First-principles data

According to r²SCAN shifted to the HSE06 gap, AuInS2 (space group P2/c) has a long-wavelength index of refraction of 2.74, a high-frequency relative permittivity of 7.50, a real refractive index (589 nm) of 3.05, a long-wavelength birefringence of 0.304, a birefringence Δn at 589 nm of 0.370 and a lowest photon energy with direct absorption coefficient α_dir ≥ 1 μm⁻¹ of 2.04 eV.
At the r²SCAN+rVV10 shifted to the HSE06 gap level, C7H17NaO10 (space group P21) shows a long-wavelength index of refraction of 1.54, a high-frequency relative permittivity of 2.38, a real refractive index (589 nm) of 1.55, a long-wavelength birefringence of 0.029, a birefringence Δn at 589 nm of 0.031 and an Abbe's number of 75.
According to r²SCAN+rVV10 shifted to the HSE06 gap, C13H14CuN4O2S (space group P-1) has a long-wavelength index of refraction of 1.99, a high-frequency relative permittivity of 3.94, a real refractive index (589 nm) of 2.17, a long-wavelength birefringence of 0.694, a birefringence Δn at 589 nm of 0.930 and a lowest photon energy with direct absorption coefficient α_dir ≥ 1 μm⁻¹ of 2.39 eV.
At the r²SCAN shifted to the HSE06 gap level, AuAsF6 (space group C2/c) shows a long-wavelength index of refraction of 1.55, a high-frequency relative permittivity of 2.41, a real refractive index (589 nm) of 1.57, a long-wavelength birefringence of 0.017, a birefringence Δn at 589 nm of 0.016 and an Abbe's number of 44.